First-principles data

compound  symmetry  system  method  remark  result
ligand redistribution Sn(CH3)4(g) + AlCl3(g) → Sn(CH3)3Cl(g) + Al(CH3)Cl2(g)  -  -  r2SCAN-D4//ωB97X-D3(BJ)  not checked against measurements; the saddle lies below the separated products  enthalpic barrier at 298 K from infinitely separated reactants along the singlet reaction path -2.9 kJ/mol
Si0.5Ge0.5(100)-2×1 with one Cl saturating the dangling bond of each dimer atom  -  etch step (*Si)SiCl3 + HCl(g) → *SiH + SiCl4(g) (HCl breaking the last Si-Si back bond; once the site has reacted with 2 HCl), at the Si that starts bonded to Cl at 2.04, Cl at 2.04, Cl at 2.04 and Si at 2.38 Å, whose 2.38 Å bond breaks, 1.22 nm² cell  RPBE//r2SCAN+rVV10  not checked against measurements; includes the strain of a crowded layer; may include the relief of strain in an etched pit; one random arrangement of the alloy  ΣE(isolated products) − ΣE(isolated reactants) -2.49 eV; energy of the adsorbed products relative to the separated reactants -2.22 eV; desorption energy of the gas-phase product -0.27 eV
B-Nb2O5  C2/c, No. 15  Cu(Nb), with the pure elements as reservoirs  HSE06  a hybrid suits this metal reservoir poorly; not checked against measurements  defect formation energy at mid-gap 9.90 eV; favoured charge state with the Fermi energy at the middle of the band gap -3 e; energy of formation for net charge +3 with the electron chemical potential at the VBM 7.24 eV; energy of formation for net charge +1 with the electron chemical potential at the VBM 9.25 eV; energy of formation for net charge 0 with the electron chemical potential at the VBM 10.58 eV; energy of formation for net charge -3 with the electron chemical potential at the VBM 16.02 eV
clean TiN(100) surface  -  surface N atom (bonded to 5 Ti, and to Si of the adsorbate; 0.2 Å above the adsorbate-free surface's top heavy atom) beside the adsorbed product of the step SiH2(NEt2)2 → SiH2(NEt2)* + NEt2*, coverage 0.86 per nm²  r2SCAN ΔSCF on r2SCAN+rVV10 geometries  its lab check passed, but had no case like this; the program warned about the relaxation's electronic state; the product may have lower forms  N 1s BE (vs. EF, one-point calibration to experiment) 397.86 eV; N 1s chemical shift referenced to the substrate's own N 1s line 0.64 eV; initial-state term of ΔEB(N 1s) relative to the substrate line 0.28 eV; final-state (screening) contribution to the N 1s binding energy shift from the substrate line 0.36 eV